Computed values

MEAM (force field) run on CoPt3 (Pm-3m), +2.4% shear strain between [110] and [001] finished: lowest optical phonon at the zone centre (negative if imaginary) = 121.8 cm⁻¹
r2SCAN run on F1 H2 Tl3 (No. 71), under 1.5 GPa pressure finished: lowest optical phonon at the zone centre (negative if imaginary) = -999.8 cm⁻¹
PBEsol run on Ge7 Sn1 (No. 8) finished: lowest optical phonon at the zone centre (negative if imaginary) = 48.01 cm⁻¹
PET-OMAD-S (machine-learned potential) run on Au2 Sr1 Zn2 Zr1 (No. 164) finished: lowest optical phonon at the zone centre (negative if imaginary) = 66.85 cm⁻¹
Stillinger-Weber (force field) run on S1 Te1 Zn2 (No. 156), under biaxial strain of -2.4% in the (11-20) plane finished: lowest optical phonon at the zone centre (negative if imaginary) = 36.09 cm⁻¹
SOGGA11 run on FeSi-type RuSi (P213), +0.5% uniaxial strain along [110] finished: lowest optical phonon at the zone centre (negative if imaginary) = 167.2 cm⁻¹
r2SCAN run on Be2 P3 Pb2 Sb1 (No. 5) finished: lowest optical phonon at the zone centre (negative if imaginary) = 63.07 cm⁻¹
r2SCAN run on Cs1 I2 (No. 12) finished: lowest optical phonon at the zone centre (negative if imaginary) = 14.26 cm⁻¹, mean electronic relative permittivity = 4.054, long-wavelength refractive index (mean over directions) = 2.014